Calculated properties

NaLiTiCoO₄ (Cm, monoclinic), shear strain of +1.5% between the [001] and [010] directions
functional: PBE
maximum spin magnetic moment on a single atom: 2.540 Bohr magnetons
strain energy: -0.309 meV/atom
shear stress: 0.650 GPa

NaCuCl2 (Amm2)
functional: PBEsol
E_form: -1.02 eV/atom

Ga₂S₂Se (Imm2, orthorhombic), (100)-plane biaxial strain: -1.2%
functional: PET-MAD-S 1.6 (machine-learned potential)
strain energy: 1.757 meV/atom
average in-plane stress (tensile positive): -1.064 GPa

rock salt PbS, uniaxial strain ∥ [001]: +2.4%, transverse dimensions constant
functional: GW (G0W0@PBEsol)
theoretical VBM–CBM gap: 0.82 eV
experiment: unstrained PbS (Fm-3m): band gap 0.41 eV (bulk)

Co₃Pd (P4/mmm, tetragonal)
functional: PBEsol
total magnetic moment per atom: 1.34 μB/atom

Au3AgIn (P3m1), -1% biaxial strain in the (0001) plane
functional: PBE+D3
average DOS within approximately ±0.2 eV of the Fermi level: 0.330 states/eV per atom
strain energy: 1.711 meV/atom
average in-plane stress (tensile positive): -1.191 GPa

YPt₂Ga₂ (I4/mmm, tetragonal)
functional: PBE
crystal density: 11.16 g/cc
mean nearest-neighbour (NN) spacing: 2.634 angstrom
unit-cell edge length a: 4.137 angstrom
lattice constant c: 10.75 angstrom
⟨d⟩ from the Ga site to its 5 NNs: 2.516 angstrom

ordered Ge₀.₅Si₂.₅N₄ (I4̄, tetragonal), (100)-plane biaxial strain: +3%
functional: optB88-vdW
remark: doubtful
harmonic mean of the directional hole effective masses: 1.391 m₀

BaSr2Mn10O17 (R-3m)
functional: r2SCAN
total magnetic moment per atom: 1.40 μB/atom

GeSi₂N₄ (Imma, orthorhombic), uniaxially strained by +1.2% along [100]
functional: GFN1-xTB (tight binding)
strain energy: 1.587 meV/atom
σ_uniaxial (tensile > 0): 4.449 GPa

ScSn₃Si₄ (Pm3̄m, cubic), (001)-plane biaxial strain: +1.5%, cell clamped out of plane
functional: PBEsol
average DOS within approximately ±0.2 eV of the Fermi level: 0.599 states/eV per atom
strain energy: 5.335 meV/atom
average in-plane stress (tensile positive): 2.490 GPa

Au₂PbP₂ (Cmcm, orthorhombic), (010)-plane biaxial strain: -0.75%
functional: PET-OMat-S (machine-learned potential)
strain energy: 1.169 meV/atom
average in-plane stress (tensile positive): -1.144 GPa

InGa₃Al₂P₆ (Cm, monoclinic)
functional: PBE
shortest Al–neighbor distance in the first coordination shell: 2.346 angstrom
maximum first-shell bond length around aluminum: 2.413 angstrom

ZrS₂, sheet, at the lattice parameters of SnS₂
functional: PBE
conduction band minimum below the vacuum level: 5.24 eV

ordered Ge₂.₅Si₀.₅N₄ (Pm, monoclinic), uniaxially strained by +2% along [001]
functional: PBE
volume: 12.4 Å³ per atom

ordered GeS₀.₄Se₀.₆ (C2/m, monoclinic)
functional: r2SCAN
volume: 21.1 Å³ per atom

PtNi₂Al₃ (Fmm2, orthorhombic), uniaxially strained by -1.2% along [100]
functional: PBEsol
theoretical VBM–CBM gap: 0.00 eV

PdAu3 (P-6m2)
functional: PBEsol
K0: 180 GPa

NbO₂ (I4₁/a, tetragonal)
functional: PBEsol
unit-cell edge length a: 9.611 angstrom
lattice constant c: 5.989 angstrom
crystal density: 5.998 g/cc
mean nearest-neighbour (NN) spacing: 1.951 angstrom
experiment: NbO2 (tetragonal, I41/a): density 5.9 g/cm³ (theoretical density)

NaRhO2 (R-3m)
functional: PBEsol
crystal density: 4.936 g/cc
mean nearest-neighbour (NN) spacing: 2.070 angstrom
unit-cell edge length a: 3.169 angstrom
lattice constant c: 18.33 angstrom
⟨d⟩ from the Na site to its 2 NNs: 2.123 angstrom

Ba2SrTi3O9 (Amm2), +0.8% biaxial strain in the (001) plane
functional: rigid-ion Morse (force field)
remark: doubtful
strain energy: 1.721 meV/atom
average in-plane stress (tensile positive): 2.701 GPa

MoNbSe4 (P-6m2), at 6 GPa
functional: LAK
average DOS within approximately ±0.2 eV of the Fermi level: 0.417 states/eV per atom

GeSi₂ (Cm, monoclinic), pressure: 2 GPa
functional: mBJ
remark: doubtful
electron effective mass m*: 0.31 m₀

CuAu-ordered In₀.₅Ga₀.₅P (P4̄m2, tetragonal)
functional: HSE06@PBE
theoretical VBM–CBM gap: 1.48 eV
experiment: In0.5Ga0.5P (alloy, F-43m): band gap 1.98 eV

In₂BiBr (P6̄m2, hexagonal)
functional: LDA
theoretical VBM–CBM gap: 0.00 eV

ScBN₂ (P4/mmm, tetragonal)
functional: LDA
volume: 8.9 Å³ per atom

Mg₆SnZnSe₈ (C2/m, monoclinic), (001)-plane biaxial strain: -2%
functional: PBE
theoretical VBM–CBM gap: 0.24 eV

MnPt2Ni9 (P4/mmm)
functional: PET-OMat-S (machine-learned potential)
elastic tensor component C44: 117.5 GPa

Be₄MnZn (F4̄3m, cubic)
functional: PET-OMat-S (machine-learned potential)
K0: 133 GPa

In₂AlGaSb₃As (Cm, monoclinic)
functional: PET-OMat-S (machine-learned potential)
remark: without LO-TO splitting
ω_max(Γ): 310 1/cm

Cu₂AuSn (Fm3̄m, cubic)
functional: LAK
average DOS within approximately ±0.2 eV of the Fermi level: 0.240 states/eV per atom
mean magnitude of the group velocity on the Fermi surface: 12.14 10⁵ m/s

ordered Ge₀.₂₅Si₀.₇₅ (P3̄m1, trigonal)
functional: PBE
theoretical VBM–CBM gap: 0.45 eV